We ran r2SCAN on an O atom (bonded to 2 In and 2 Ga; 3.83 Å from the defect) at interstitial H (charge -1; as H on metal; nearest metals Ga at 1.8 Å, In at 1.9 Å, Ga at 2.7 Å, Zn at 3.0 Å and In at 3.1 Å) in amorphous form of InGaZnO4 (remark: not checked against measurements; a learned potential made the glass; usually not the lowest form at this charge; without the cell's charged background, about 0.2 eV higher per unit of positive charge; with the core hole its sign may differ) and found that its O 1s binding energy shift in the initial-state approximation, relative to the O mean in the pristine film is -0.39 eV and its initial-state chemical shift of the O 1s XPS binding energy from the same atom's defect-free value is -0.29 eV.